First-principles data

compound & space group & theory & incompressibility [GPa] & measured \\
\hline
Ac2ZnSn & #225 & DFT-r2SCAN & 47 & - \\
B1 indium monophosphide & - & DFT (LDA) & 91 & bulk modulus = 130 GPa (6-coordinate, high-pressure phase) \\